1. rhombohedral Al$_9$CoRuW (R3, rhombohedral): PBEsol formation energy -0.25 eV per atom
2. In3Ga4P6As (Cm): LAK (remark: doubtful: it includes the strain energy of another functional's geometry) formation energy -0.49 eV per atom
3. tetragonal Pt$_6$NiFe (I4/mmm, tetragonal): SevenNet-0 (machine-learned potential) formation energy 0.03 eV per atom
4. monoclinic TaSrF$_7$ (P2$_1$/m, monoclinic): HSE06 formation energy -3.67 eV per atom
5. tetragonal V$_2$FeSi$_2$ (P4/mbm, tetragonal): OFR2 (remark: doubtful: it includes the strain energy of another functional's geometry) formation energy -0.40 eV per atom
6. ScCu3P2 (P-3m1): HSE06 formation energy -0.61 eV per atom
7. orthorhombic TaScN$_2$O (Fmmm, orthorhombic): r2SCAN formation energy -1.93 eV per atom
8. LaSH (P-6m2): r2SCAN formation energy -1.82 eV per atom
9. orthorhombic Bi$_3$InAg$_2$ (Amm2, orthorhombic): PBEsol formation energy 0.09 eV per atom
10. monoclinic Ba$_4$SiCl$_4$ (C2/m, monoclinic): r2SCAN (remark: doubtful: it includes the strain energy of another functional's geometry) formation energy -2.06 eV per atom
11. rhombohedral MoCs$_3$O$_3$Br$_3$ (R3, rhombohedral): PBEsol formation energy -1.86 eV per atom
12. monoclinic C$_8$H$_{18}$As$_2$O$_4$ (C2/m, monoclinic): r2SCAN+D3(BJ) formation energy -0.36 eV per atom
13. Co4CuAg (P4/mmm): WC (remark: doubtful: it includes the strain energy of another functional's geometry) formation energy 0.21 eV per atom
14. rhombohedral BiSnTl (R3m, rhombohedral): RPA@r2SCAN (remark: doubtful: it includes the strain energy of another functional's geometry) formation energy 0.06 eV per atom
15. In5Ga2P6As (R3m): PBEsol formation energy -0.22 eV per atom
16. MgSnZnSe3 (P3m1): r2SCAN formation energy -0.76 eV per atom
17. orthorhombic RhNb (Pmma, orthorhombic): PBEsol formation energy -0.43 eV per atom
18. cubic AlCr$_6$P (Pm$\bar{3}$, cubic): r2SCAN formation energy -0.05 eV per atom
19. inverse Heusler CoFe$_2$Ge: r2SCAN formation energy -0.11 eV per atom
20. trigonal SnCdPbSe$_3$ (P3m1, trigonal): r2SCAN formation energy -0.57 eV per atom
21. Cu2MoSe4 (Aem2): LDA (remark: doubtful: it includes the strain energy of another functional's geometry) formation energy 0.01 eV per atom
22. SnSi2 (I4/mmm): r2SCAN+SOC (remark: doubtful: it includes the strain energy of another functional's geometry) formation energy 0.58 eV per atom
23. tetragonal PtPbN (P4$_2$/mmc, tetragonal): SevenNet-l3i5 (machine-learned potential) formation energy 0.32 eV per atom
24. Bi3TeS2 (P-3m1): r2SCAN+D3(BJ) formation energy -0.32 eV per atom
25. InGaBi2 (P3m1): SCAN formation energy -0.01 eV per atom
26. Ta2V3Rh (R-3m): PBEsol formation energy -0.27 eV per atom
27. LaRu2GeSi (I4mm): r2SCAN formation energy -0.85 eV per atom
28. C20H16Cl4Cu4N4 (P-1): HSE06+D3(BJ) formation energy -0.11 eV per atom
29. tetragonal Mn$_2$LaGeSi (I4mm, tetragonal), ferromagnetically ordered: RPA@PBEsol (remark: doubtful: it includes the strain energy of another functional's geometry) formation energy -0.53 eV per atom
30. cubic SnIrTiLi (F$\bar{4}$3m, cubic): LDA formation energy -0.73 eV per atom
31. cubic Pd$_2$La$_2$O$_7$ (Fd$\bar{3}$m, cubic): PBEsol formation energy -1.90 eV per atom
32. rhombohedral Pd$_3$Co$_5$ (R3m, rhombohedral), ferromagnetically ordered: LDA (remark: doubtful: it includes the strain energy of another functional's geometry) formation energy 0.15 eV per atom